First-principles data

ordered Hf₀.₁₂₅Zr₀.₁₂₅Ti₀.₇₅N [Fmmm] by mBEEF (remark: doubtful: it includes the strain energy of another functional's geometry) → energy relative to the composition-weighted average of HfTi₃N₄ and ZrTi₃N₄ in their Pmmm forms -0.210 meV atom⁻¹